Computed values

According to HSE06, tungsten in an interstitial position ($\mathrm{W_{i}}$) in zinc-blende Si$_{0.5}$Ge$_{0.5}$ (F$\bar{4}$3m) (an ordered alloy, charge +1, spin 1/2, about C3v symmetry, nucleus: W with 4 Si at 2.44 to 2.52 Å and 6 Ge at 2.79 to 2.87 Å, part of the defect and with the most spin) (remark: transition-metal guests' couplings missed their lab check; sensitive to the k-mesh; much of the isotropic part may be the PAW potential's error; the PAW potential made test molecules' isotropic parts too large; rough, as it's sensitive to the k-mesh; the orbital term is left out, and may be large; the isotropic part lacks core polarization; in a test radical the isotropic part was over 25% off the all-electron value) has an A$_{iso}$(¹⁸³W) of -35.8 MHz.